First-principles data

At the r2SCAN level, BaZnGa<sub>2</sub>Ge (Imm2) shows a reflectance dip wavelength of 610 nm and a reflectance at the dip of 53 %. At the r2SCAN level, Mg8Pt6Sb (R-3) shows a calculated E<sub>g</sub> (with SOC) of 0.00 eV. At the r²SCAN+rVV10 level, C12H12BiBr3N2 (P-1) shows a n(N 2p) per atom summed over filled states of 3.6, an occupied N 2p band center relative to the valence band maximum of -4.52 eV, a n(H 1s) per atom summed over filled states of 0.7, an occupied H 1s band center relative to the valence band maximum of -5.59 eV, a n(C 2p) per atom summed over filled states of 2.9 and an occupied C 2p band center relative to the valence band maximum of -4.88 eV. At the r2SCAN level, TlV<sub>2</sub>S<sub>4</sub> (Imm2) shows a mean net atomic charge of Tl from Bader analysis of 0.64 e, a mean net atomic charge of V from Bader analysis of 1.49 e and a mean net atomic charge of S from Bader analysis of -0.90 e. According to r2SCAN, NbRhSi (Pnma) has a Fermi-level density of states of 0.19 per eV per atom. According to r²SCAN+rVV10, Sr<sub>2</sub>InSbTe<sub>5</sub> (Cmc2<sub>1</sub>) has an enthalpy of formation of -1.05 eV per atom. According to r2SCAN, MoMn<sub>2</sub>GeN (P4/mmm) has a n(Mo 4d) per atom summed over filled states of 5.2, an E<sub>F</sub>-referenced center of mass of the occupied Mo 4d partial DOS of -3.10 eV, a n(Mn 3d) per atom summed over filled states of 5.6, an E<sub>F</sub>-referenced center of mass of the occupied Mn 3d partial DOS of -3.04 eV, a n(Ge 4s) per atom summed over filled states of 1.4 and an E<sub>F</sub>-referenced center of mass of the occupied Ge 4s partial DOS of -9.89 eV. According to r2SCAN, Mg<sub>2</sub>Ga<sub>2</sub>Al<sub>3</sub> (Cmmm) has a V/N of 17.6 A^3/atom.